First-principles data

* Sb4SSeTe4 (R3m): EV93 calculated HOMO-LUMO energy gap ΔEHL 0.182 eV
* MgInVCl6 (P312, #149), (11-20)-oriented surface, 9.5 Å thick film: r2SCAN+rVV10 magnetization M 0.22 μB per atom